Formula  Symmetry  System  Theory  Remark  Result
ScGeTe4  Cmc21  at 3 GPa  v2-sregTM  -  density of states within about 0.4 eV of the Fermi level 0.394 states/eV per atom
HfTi7S8  P-6m2  -  MVS  doubtful: the average over energy may be far from the value at the Fermi level itself, and can even change the other way  density of states within about 0.4 eV of the Fermi level 0.234 states/eV per atom
Y₃Ag₂Al₇  No. 166  -  LDA  -  density of states within about 0.4 eV of the Fermi level 0.379 states/eV per atom
Ta4ReWMnCr  Pmm2  -  HSE06  -  density of states within about 0.4 eV of the Fermi level 0.470 states/eV per atom
Hf₃InN₂  No. 194  at 16 GPa  LDA  -  density of states within about 0.4 eV of the Fermi level 0.419 states/eV per atom
RbMnC₃N₃  No. 225  on the lattice of CsMnC3N3  PBEsol  -  density of states within about 0.4 eV of the Fermi level 0.234 states/eV per atom; spin polarisation near the Fermi level -90.72 %; largest spin moment on one atom 1.440 μB
PbSnCuSe₃  No. 11  on the lattice of BaSnCuSe3  HSE06  -  density of states within about 0.4 eV of the Fermi level 0.331 states/eV per atom
Sc₅MnPd₄  No. 123  spins alternating (001) planes  HSE06  -  density of states within about 0.4 eV of the Fermi level 0.538 states/eV per atom